First-principles data

PET-OMAD-S (machine-learned potential) predicts that In4Al3P6Sb (R3m) has an enthalpy of formation of -0.27 eV atom⁻¹. PET-OMAD-S (machine-learned potential) predicts that InSH (P-6m2) has an enthalpy of formation of 0.06 eV atom⁻¹.